First-principles data

[DFT-LDA] VW (Fd-3m), on the lattice of TaW: density of states within about 0.2 eV of the Fermi level = 1.078 states/eV per atom, mean Fermi velocity = 4.432 10⁵ m/s
[HSE06 hybrid DFT] LuY2Mg3 (P4/mmm, No. 123): volume = 27.3 Å³ per atom
[r2SCAN meta-GGA] SnGaKS4 (I-4, No. 82), under biaxial strain of +0.75% in the (001) plane: lowest optical phonon at the zone centre (negative if imaginary) = 73.11 cm⁻¹, mean electronic relative permittivity = 4.403, long-wavelength refractive index (mean over directions) = 2.098, birefringence (extraordinary less ordinary index) = -0.060
[r2SCAN meta-GGA] CuTa3 (Cmmm, No. 65): transverse speed of sound in a polycrystal = 1.926 km/s, elastic Debye temperature = 253.5 K
[MVS] Zn2HgMg2Se5 (R3m, No. 160), +3% axial strain along [11-20] at fixed cross-section: calculated smallest direct gap = 1.790 eV
[r²SCAN+D3(BJ)] As2Se3 (Pnma, No. 62), using the As2S3 cell parameters: lowest optical phonon at the zone centre (negative if imaginary) = 23.82 cm⁻¹
[DFT (PBEsol)] Cu2GeS3 (P31m, No. 157): formation energy = -0.28 eV per atom [observed: Cu2GeS3 (Cc): formation enthalpy = -226 kJ/mol, or -0.39 eV/atom (298 K, EMF)]
[optB88-vdW] AgAu2 (Immm, No. 71): volume = 18.3 Å³ per atom
[DFT (PBEsol)] ordered Sc0.5In0.5N (Pmmm, No. 47): elastic Debye temperature = 619.8 K
[DD-PBE0] KO4Cl (I-42m, No. 121): calculated smallest direct gap = 11.30 eV [observed: KO4Cl (Pnma): band gap = 6.0 eV (approximate value)]
[HSE06 hybrid DFT] AlIn3N3As (Cm, No. 8), using the In3AlN3P cell parameters: calculated smallest direct gap = 0.795 eV
[HSE06 hybrid DFT] Ti5In (P-62m) (remark: without LO-TO splitting): highest zone-center phonon frequency = 273 cm⁻¹
[rVV10] TaN2F4 (P-1), -1.5% uniaxial strain along [001] (remark: doubtful: a label or description may not fit the structure that was computed): energy relative to the unstrained cell = -0.020 meV/atom, uniaxial stress, positive in tension = -0.186 GPa
[TM] GaFe3 (Immm, No. 71): net magnetic moment = 1.77 μB per atom
[PET-OMAD-S (machine-learned potential)] LiYS2 (P2/m, No. 10): lowest optical phonon at the zone centre (negative if imaginary) = 93.08 cm⁻¹
[r2SCAN meta-GGA] PdIr2Ti3 (P4/mmm, No. 123): lattice constant a = 2.899 Å, lattice constant c = 10.77 Å, density = 11.64 g/cm³, mean distance to the nearest neighbour = 2.705 Å